GW (G₀W₀@PBE) run on Zn8S2TeSe5 (Pm) finished: computed band gap = 1.82 eV